DFT results

Within r2SCAN on HSE06 geometries, a copper substitutional on titanium in anatase titania (charge +1, spin 2, about Cs symmetry, nucleus: Ti with 6 O at 1.84 to 2.28 Å, 3.32 Å from the atom with the most spin) (remark: not checked against measurements; a lower, rearranged state exists) is found to have a ⁴⁷Ti QCC of 38.5 MHz.